| compound | symmetry | case | method | remark | result |
|---|---|---|---|---|---|
| Au₂Sr₃ | R3̄ | r2SCAN-optimized geometry | r2SCAN+SOC | - | ballistic conductance per area (across the (0001) plane) 0.195 ×10¹⁵ S/m²; ballistic conductance per area (across the (10-10) plane) 0.148 ×10¹⁵ S/m²; ballistic conductance per area (across the (11-20) plane) 0.149 ×10¹⁵ S/m²; ballistic conductance per area (across the (10-11) plane) 0.156 ×10¹⁵ S/m² |
| titanium tin carbide MAX phase | - | - | HSE06 | not checked against measurements | ballistic conductance per area (across the (0001) plane) 0.314 ×10¹⁵ S/m²; ballistic conductance per area (across the (10-10) plane) 0.640 ×10¹⁵ S/m²; ballistic conductance per area (across the (11-20) plane) 0.642 ×10¹⁵ S/m²; ballistic conductance per area (across the (10-11) plane) 0.643 ×10¹⁵ S/m²; ballistic conductance per area (mean over all planes) 0.572 ×10¹⁵ S/m² |
| ZrPtGe | Pnma | r2SCAN structure, axes b < a < c | LAK | its Fermi surface is small, so slight doping could change this greatly | ballistic conductance per area (across the (001) plane) 0.0388 ×10¹⁵ S/m²; ballistic conductance per area (across the (100) plane) 0.0350 ×10¹⁵ S/m²; ballistic conductance per area (across the (010) plane) 0.0517 ×10¹⁵ S/m²; ballistic conductance per area (across the (110) plane) 0.0489 ×10¹⁵ S/m²; ballistic conductance per area (across the (101) plane) 0.0378 ×10¹⁵ S/m²; ballistic conductance per area (across the (011) plane) 0.0493 ×10¹⁵ S/m² |
| Rh₆MgAs₄ | P6̄m2 | r2SCAN-optimized geometry | PBEsol | - | ballistic conductance per area (across the (0001) plane) 0.356 ×10¹⁵ S/m²; ballistic conductance per area (across the (10-10) plane) 0.356 ×10¹⁵ S/m²; ballistic conductance per area (across the (11-20) plane) 0.361 ×10¹⁵ S/m²; ballistic conductance per area (across the (10-11) plane) 0.366 ×10¹⁵ S/m² |
| half-Heusler SnInLi | F4̄3m | r2SCAN-optimized geometry | PBEsol | - | ballistic conductance per area (across the (001) plane) 0.0951 ×10¹⁵ S/m²; ballistic conductance per area (across the (110) plane) 0.0909 ×10¹⁵ S/m²; ballistic conductance per area (across the (111) plane) 0.0881 ×10¹⁵ S/m² |
| Pd₄La₃Si₄ | Immm | crystal structure from r²SCAN, cell edges a, b, c in order of increasing length | HSE06 | - | ballistic conductance per area (across the (001) plane) 0.281 ×10¹⁵ S/m²; ballistic conductance per area (across the (100) plane) 0.529 ×10¹⁵ S/m²; ballistic conductance per area (across the (010) plane) 0.455 ×10¹⁵ S/m²; ballistic conductance per area (across the (110) plane) 0.491 ×10¹⁵ S/m²; ballistic conductance per area (across the (101) plane) 0.527 ×10¹⁵ S/m²; ballistic conductance per area (across the (011) plane) 0.453 ×10¹⁵ S/m² |
| LaPtSi2 | Cmcm | r2SCAN structure, axes c < a < b | r²SCAN | - | ballistic conductance per area (across the (111) plane) 0.474 ×10¹⁵ S/m² |
| InAuY | P6̄2m | r2SCAN-optimized geometry | HSE06 | - | ballistic conductance per area (across the (0001) plane) 0.504 ×10¹⁵ S/m²; ballistic conductance per area (across the (10-10) plane) 0.148 ×10¹⁵ S/m²; ballistic conductance per area (across the (11-20) plane) 0.143 ×10¹⁵ S/m²; ballistic conductance per area (across the (10-11) plane) 0.456 ×10¹⁵ S/m² |
| gamma-CuTi | - | r2SCAN-optimized geometry | LAK | - | ballistic conductance per area (across the (001) plane) 0.434 ×10¹⁵ S/m²; ballistic conductance per area (across the (100) plane) 0.703 ×10¹⁵ S/m²; ballistic conductance per area (across the (110) plane) 0.672 ×10¹⁵ S/m²; ballistic conductance per area (across the (101) plane) 0.668 ×10¹⁵ S/m²; ballistic conductance per area (across the (111) plane) 0.652 ×10¹⁵ S/m² |
| HfPtAl | P-62m | r2SCAN structure | r²SCAN | - | ballistic conductance per area (across the (0001) plane) 0.658 ×10¹⁵ S/m²; ballistic conductance per area (across the (10-10) plane) 0.326 ×10¹⁵ S/m²; ballistic conductance per area (across the (11-20) plane) 0.319 ×10¹⁵ S/m²; ballistic conductance per area (across the (10-11) plane) 0.595 ×10¹⁵ S/m² |
| A15 Mo3Sn | Pm-3n | r2SCAN structure | LAK | - | ballistic conductance per area (across the (001) plane) 0.772 ×10¹⁵ S/m²; ballistic conductance per area (across the (110) plane) 0.755 ×10¹⁵ S/m²; ballistic conductance per area (across the (111) plane) 0.758 ×10¹⁵ S/m² |
| Au2TiAl | Fm-3m | - | r²SCAN | not checked against measurements; the lattice has imaginary phonons at 295 K in one or more functionals | ballistic conductance per area (across the (001) plane) 0.536 ×10¹⁵ S/m²; ballistic conductance per area (across the (110) plane) 0.554 ×10¹⁵ S/m²; ballistic conductance per area (across the (111) plane) 0.590 ×10¹⁵ S/m²; ballistic conductance per area (mean over all planes) 0.561 ×10¹⁵ S/m² |
| shandite-type Tl₂Pd₃S₂ | - | r2SCAN-optimized geometry | r2SCAN+SOC | - | ballistic conductance per area (across the (0001) plane) 0.285 ×10¹⁵ S/m²; ballistic conductance per area (across the (10-10) plane) 0.269 ×10¹⁵ S/m²; ballistic conductance per area (across the (11-20) plane) 0.269 ×10¹⁵ S/m²; ballistic conductance per area (across the (10-11) plane) 0.264 ×10¹⁵ S/m² |
| NbSrO₃ | Pnma | geometry optimized at the r²SCAN level, axis convention a < c < b | r²SCAN | - | ballistic conductance per area (across the (001) plane) 0.513 ×10¹⁵ S/m²; ballistic conductance per area (across the (100) plane) 0.518 ×10¹⁵ S/m²; ballistic conductance per area (across the (010) plane) 0.445 ×10¹⁵ S/m²; ballistic conductance per area (across the (110) plane) 0.533 ×10¹⁵ S/m²; ballistic conductance per area (across the (101) plane) 0.451 ×10¹⁵ S/m²; ballistic conductance per area (across the (011) plane) 0.530 ×10¹⁵ S/m² |
| Pd₄Nb₅As₄ | I4/m | r2SCAN-optimized geometry | HSE06 | - | ballistic conductance per area (across the (001) plane) 0.343 ×10¹⁵ S/m²; ballistic conductance per area (across the (100) plane) 0.260 ×10¹⁵ S/m²; ballistic conductance per area (across the (110) plane) 0.260 ×10¹⁵ S/m²; ballistic conductance per area (across the (101) plane) 0.336 ×10¹⁵ S/m²; ballistic conductance per area (across the (111) plane) 0.328 ×10¹⁵ S/m² |
| half-Heusler BiNiMg | F4̄3m | - | HSE06 | not checked against measurements | ballistic conductance per area (across the (001) plane) 0.666 ×10¹⁵ S/m²; ballistic conductance per area (across the (110) plane) 0.656 ×10¹⁵ S/m²; ballistic conductance per area (across the (111) plane) 0.684 ×10¹⁵ S/m²; ballistic conductance per area (mean over all planes) 0.669 ×10¹⁵ S/m² |
| CrGa4 | Im-3m | r2SCAN structure | r2SCAN+SOC | - | ballistic conductance per area (across the (001) plane) 0.0679 ×10¹⁵ S/m²; ballistic conductance per area (across the (110) plane) 0.0681 ×10¹⁵ S/m²; ballistic conductance per area (across the (111) plane) 0.0700 ×10¹⁵ S/m² |
| elemental iodine | Immm | crystal structure from r²SCAN, cell edges a, b, c in order of increasing length | r²SCAN | without dispersion, so weakly bound layers or chains may lie too far apart; the lattice has imaginary phonons at 295 K in one or more functionals | ballistic conductance per area (across the (001) plane) 0.0268 ×10¹⁵ S/m²; ballistic conductance per area (across the (100) plane) 0.722 ×10¹⁵ S/m²; ballistic conductance per area (across the (010) plane) 0.311 ×10¹⁵ S/m²; ballistic conductance per area (across the (110) plane) 0.635 ×10¹⁵ S/m²; ballistic conductance per area (across the (101) plane) 0.674 ×10¹⁵ S/m²; ballistic conductance per area (across the (011) plane) 0.279 ×10¹⁵ S/m² |
| Ag₂LiGe | Fm3̄m | - | HSE06 | not checked against measurements | ballistic conductance per area (across the (001) plane) 0.648 ×10¹⁵ S/m²; ballistic conductance per area (across the (110) plane) 0.640 ×10¹⁵ S/m²; ballistic conductance per area (across the (111) plane) 0.647 ×10¹⁵ S/m²; ballistic conductance per area (mean over all planes) 0.644 ×10¹⁵ S/m² |
| Sn₂Mg₂Ba | P4/nmm | r2SCAN-optimized geometry | r2SCAN+SOC | - | ballistic conductance per area (across the (001) plane) 0.0263 ×10¹⁵ S/m²; ballistic conductance per area (across the (100) plane) 0.185 ×10¹⁵ S/m²; ballistic conductance per area (across the (110) plane) 0.171 ×10¹⁵ S/m²; ballistic conductance per area (across the (101) plane) 0.182 ×10¹⁵ S/m²; ballistic conductance per area (across the (111) plane) 0.170 ×10¹⁵ S/m² |
| PtSn4-type Sn₄Ir | - | r²SCAN meta-GGA geometry, axes labelled b, a, c from longest to shortest | HSE06 | - | ballistic conductance per area (across the (001) plane) 0.372 ×10¹⁵ S/m²; ballistic conductance per area (across the (100) plane) 0.383 ×10¹⁵ S/m²; ballistic conductance per area (across the (010) plane) 0.303 ×10¹⁵ S/m²; ballistic conductance per area (across the (110) plane) 0.387 ×10¹⁵ S/m²; ballistic conductance per area (across the (101) plane) 0.400 ×10¹⁵ S/m²; ballistic conductance per area (across the (011) plane) 0.382 ×10¹⁵ S/m² |
| SnY₃C | Pm3̄m | r2SCAN-optimized geometry | LAK | - | ballistic conductance per area (across the (001) plane) 0.351 ×10¹⁵ S/m²; ballistic conductance per area (across the (110) plane) 0.317 ×10¹⁵ S/m²; ballistic conductance per area (across the (111) plane) 0.313 ×10¹⁵ S/m² |
| Al3Ir | P63/mmc | - | TASK | not checked against measurements; the lattice has imaginary phonons at 295 K in one or more functionals | ballistic conductance per area (across the (0001) plane) 0.259 ×10¹⁵ S/m²; ballistic conductance per area (across the (10-10) plane) 0.202 ×10¹⁵ S/m²; ballistic conductance per area (across the (11-20) plane) 0.205 ×10¹⁵ S/m²; ballistic conductance per area (across the (10-11) plane) 0.213 ×10¹⁵ S/m²; ballistic conductance per area (mean over all planes) 0.221 ×10¹⁵ S/m² |
| Bi₂Pd₂Sr | P4/nmm | r2SCAN-optimized geometry | LAK | without dispersion, so weakly bound layers or chains may lie too far apart | ballistic conductance per area (across the (001) plane) 0.186 ×10¹⁵ S/m²; ballistic conductance per area (across the (100) plane) 0.450 ×10¹⁵ S/m²; ballistic conductance per area (across the (110) plane) 0.442 ×10¹⁵ S/m²; ballistic conductance per area (across the (101) plane) 0.426 ×10¹⁵ S/m²; ballistic conductance per area (across the (111) plane) 0.428 ×10¹⁵ S/m² |
| PdLaAs | P6₃/mmc | r2SCAN-optimized geometry | r²SCAN | - | ballistic conductance per area (across the (0001) plane) 0.0245 ×10¹⁵ S/m²; ballistic conductance per area (across the (10-10) plane) 0.0622 ×10¹⁵ S/m²; ballistic conductance per area (across the (11-20) plane) 0.0618 ×10¹⁵ S/m²; ballistic conductance per area (across the (10-11) plane) 0.0577 ×10¹⁵ S/m² |
| CuBe2 | Fd-3m | - | TASK | not checked against measurements | ballistic conductance per area (across the (001) plane) 0.580 ×10¹⁵ S/m²; ballistic conductance per area (across the (110) plane) 0.567 ×10¹⁵ S/m²; ballistic conductance per area (across the (111) plane) 0.559 ×10¹⁵ S/m²; ballistic conductance per area (mean over all planes) 0.570 ×10¹⁵ S/m² |
| TaNi3 | Pmmn | r2SCAN structure, axes a < c < b | PBEsol | - | ballistic conductance per area (across the (111) plane) 0.553 ×10¹⁵ S/m² |
| Al₃Ga₂Ba₃ | P6₃/mmc | r2SCAN-optimized geometry | PBEsol | - | ballistic conductance per area (across the (0001) plane) 0.276 ×10¹⁵ S/m²; ballistic conductance per area (across the (10-10) plane) 0.222 ×10¹⁵ S/m²; ballistic conductance per area (across the (11-20) plane) 0.222 ×10¹⁵ S/m²; ballistic conductance per area (across the (10-11) plane) 0.242 ×10¹⁵ S/m² |
| Ru2NbAl | Fm-3m | - | PBEsol | not checked against measurements; it has a gap in HSE06, so may be no metal | ballistic conductance per area (across the (001) plane) 0.0833 ×10¹⁵ S/m²; ballistic conductance per area (across the (110) plane) 0.0870 ×10¹⁵ S/m²; ballistic conductance per area (across the (111) plane) 0.0883 ×10¹⁵ S/m²; ballistic conductance per area (mean over all planes) 0.0865 ×10¹⁵ S/m² |
| PtCaP | Pmc2₁ | geometry optimized at the r²SCAN level, axis convention a < c < b | PBEsol | it has a gap, or nearly one, in some functional, so may be no metal | ballistic conductance per area (across the (001) plane) 0.0376 ×10¹⁵ S/m²; ballistic conductance per area (across the (100) plane) 0.0621 ×10¹⁵ S/m²; ballistic conductance per area (across the (010) plane) 0.0553 ×10¹⁵ S/m²; ballistic conductance per area (across the (110) plane) 0.0601 ×10¹⁵ S/m²; ballistic conductance per area (across the (101) plane) 0.0566 ×10¹⁵ S/m²; ballistic conductance per area (across the (011) plane) 0.0470 ×10¹⁵ S/m² |
| Au₅Sr | P6/mmm | r2SCAN-optimized geometry | r2SCAN+SOC | - | ballistic conductance per area (across the (0001) plane) 0.645 ×10¹⁵ S/m²; ballistic conductance per area (across the (10-10) plane) 0.410 ×10¹⁵ S/m²; ballistic conductance per area (across the (11-20) plane) 0.425 ×10¹⁵ S/m²; ballistic conductance per area (across the (10-11) plane) 0.587 ×10¹⁵ S/m² |
| ZrPdSi | Pnma | r2SCAN structure, axes b < a < c | r²SCAN | - | ballistic conductance per area (across the (001) plane) 0.0448 ×10¹⁵ S/m²; ballistic conductance per area (across the (100) plane) 0.0452 ×10¹⁵ S/m²; ballistic conductance per area (across the (010) plane) 0.0586 ×10¹⁵ S/m²; ballistic conductance per area (across the (110) plane) 0.0569 ×10¹⁵ S/m²; ballistic conductance per area (across the (101) plane) 0.0445 ×10¹⁵ S/m²; ballistic conductance per area (across the (011) plane) 0.0559 ×10¹⁵ S/m² |